Q: What does GGA-PBEsol give for ScCu2 (I4/mmm) (remark: not checked against measurements)?
A: The aa component of the squared intraband plasma frequency, (ħω_p,aa)² is 24.1 eV² and the square of the intraband plasma energy along the c axis is 17.0 eV².

Q: What does r²SCAN give for an O atom (bonded to 3 In and 1 Ga; 3.92 Å from the defect) at interstitial H (charge +1; as a hydroxyl; nearest metals Zn at 2.3 Å, Ga at 2.5 Å, Zn at 2.6 Å, Ga at 2.7 Å and Zn at 3.4 Å) in amorphous InGaZnO4 (remark: not checked against measurements; a learned potential made the glass; without the cell's charged background, about 0.2 eV higher per unit of positive charge; with the core hole its sign may differ)?
A: The O 1s binding energy shift without final-state effects, relative to the O average in the defect-free film is 0.06 eV and the initial-state O 1s core-level shift (CLS) from the same atom's binding energy in the pristine structure is 0.12 eV.

Task: estimate the PBE0-D3(BJ)/SMD//B3LYP-D4 result for the aqueous cleavage of the P-O bond of [PH(O)2-OCH2CH3]⁻ by OH⁻ (associative attack at 1 molar etchant, with 3 more water molecules included explicitly) (remark: this method missed its lab check; continuum solvation is poor at so high a charge).
Answer: effective activation Gibbs energy at 25 °C (maximum rise above the lowest preceding minimum, reactants included) 121.4 kJ mol⁻¹ and decadic logarithm of the Eyring–Polanyi rate per bond in s⁻¹ at 25 °C with etchant at 1 mol dm⁻³ -8.5

Task: estimate the r2SCAN+rVV10 result for AlMe3 adsorbed on GaAs(110), with one OH on each top Ga and one H on each top As (undissociated, 0.74 molecules/nm²) (remark: the surface is metastable, as it has a lower form; at best metastable, as a reacted form is lower in r2SCAN+rVV10).
Answer: adsorbate charge state from Bader charge analysis (net charge, electron gain negative) 0.02 e and vacuum level shift upon adsorption 0.52 eV

Q: What does r²SCAN give for interstitial Be in diamond cubic Si (Fd-3m) (net spin 1 μB at charge +1 and 0 μB at charge 0, in a metastable form at charge 0) (remark: such values missed their lab check)?
A: The Franck–Condon energy EFC in final charge state +1, from the ground-state geometry of initial charge state 0 is 0.04 eV, the SHR in charge state +1, from the geometry of charge state 0 is 1.4, the effective vibrational energy ħΩ of the charge +1 state along the +1/0 configuration coordinate is 26 meV, the Franck–Condon energy EFC in final charge state 0, from the ground-state geometry of initial charge state +1 is 0.03 eV, the SHR in charge state 0, from the geometry of charge state +1 is 1.3 and the effective vibrational energy ħΩ of the charge 0 state along the +1/0 configuration coordinate is 24 meV.

Q: What does optB88-vdW//rev-vdW-DF2 give for the dissociation of adsorbed AlFI2 into adsorbed AlI2 and F on the Al/Ni-terminated NiAl(110) surface (remark: the same calculation in rev-vdW-DF2 missed its lab check)?
A: The transition-state energy relative to the gas-phase reactant is -1.39 eV.

Task: estimate the optB88-vdW//rev-vdW-DF2 result for the reaction CH2C(O)CHC(CH2)O* → CH2C(O)CHC(CH)O* + H* on Rh(211) (remark: not checked against measurements).
Answer: reaction energy E_rxn, non-interacting separate adsorbates 0.03 eV

Q: What does r²SCAN give for S substituting for Si at the coincidence interface of tetragonal WSi2(110) with N-terminated TiN(111) (solute replacing the most compressed Si atom, one per 0.71 nm², 4:9 surface-cell coincidence, 0.2° rotation, strain on TiN 1.2% and 0.4%) (remark: not checked against measurements; an idealized interface, with no sites tried inside the TiN; the solute relaxes over 1 Å off that site)?
A: The impurity segregation energy with respect to a substitutional lattice site in bulk WSi2 (negative if bound) is -0.22 eV.

Task: estimate the r2SCAN+rVV10 result for the reaction O-H* + acetone → O-(acetone·H)* on amorphous Al2O3 surface with an OH density of 7.2 nm⁻² (1.11 nm² supercell) (remark: one patch of a glass that a learned potential made; the slab has a lower form).
Answer: partial charge of the reacting C atom at the transition state from Bader analysis 0.97 e

Q: What does r²SCAN give for beryllium substituting for aluminum in zinc-blende aluminum arsenide (q = -1)?
A: The Be off-site displacement Δr is 0.00 Å.

Task: estimate the B2GP-PLYP-D3(BJ)//ωB97X-D3(BJ) result for the ion-pair process e⁻ + YCl3(C2H4) → [YCl3]⁻ + [C2H4]⁺ + e⁻ (gas phase) (remark: not checked against measurements).
Answer: thermochemical reaction threshold ΔE(0 K) 9.62 eV

Q: What does HSE06-D3(BJ)//r2SCAN+rVV10 give for the reaction Mo(CO)6 → Mo(CO)5* + CO at a full inhibitor layer of butanoic acid (bound by nPrCOOH + NH2* → C4H7O2* + NH3; 4.3 per nm²), less one molecule per cell, on amorphous Si3N4 surface with 4.3 NH2 nm⁻² and 4.3 NH nm⁻² (1.16 nm² supercell) (remark: not checked against measurements; its edge-sharing tetrahedra may be unusually reactive; one patch of a glass that a learned potential made; the separated products may be too high; the slab has a lower form)?
A: The overall reaction energy, separated reactants to separated products is 0.93 eV.

Task: estimate the PBEsol on r2SCAN geometries result for an added Mg atom in a-MgSiO3 (charge state +2, averaged over cells) (remark: not checked against measurements; a learned potential made the glass).
Answer: ΔE‡ for 10 Å migration from the lowest-energy site 2.19 eV

Q: What does r²SCAN give for the O-site Cl dopant in amorphous InGaZnO (In/Ga/Zn = 10/1/1) (O site, original bond lengths 1.86 Å (Ga) and 2.18, 2.24, 2.28 Å (In)) (remark: a learned potential made the glass; not checked against measurements; one site in one model; includes a lasting rearrangement of the glass)?
A: The O-vacancy filling reaction energy vs. ½Cl2 (q_empty = 0, q_filled = +1, EF at CBM, favorable below zero) is -2.40 eV and the O-vacancy filling reaction energy vs. ½Cl2 (q_empty = +2, q_filled = +1, EF at CBM, favorable below zero) is -1.75 eV.

Task: estimate the scalar-relativistic MP2 result for a single gas-phase pair of neutral Mn and La atoms (unrestricted formalism, lowest electronic state obtained) (remark: unlike r2SCAN's).
Answer: 2M_S at R = 0.4 Å 2, 2M_S at R = 0.45 Å 2 and 2M_S at R = 1.6 Å 0.00

Q: What does r2SCAN+rVV10 with PBEsol's Born charges and ε∞ give for a rutile TiO2 supercell (8 formula units) with 6 Hf substituting for Ti (one quasi-random Cm cell relaxed to zero stress and then held at fixed strain, undistorted rutile axes a ≤ b, single domain at 0 K) (remark: this method missed its lab check; the cell is polar, so this may be a frozen ferroelectric's response; undoped rutile TiO2 comes out much too soft)?
A: The smallest principal component of the static permittivity tensor is 32.9, the intermediate principal component of the diagonalized static dielectric tensor is 36.5 and the maximum principal static relative permittivity is 39.4.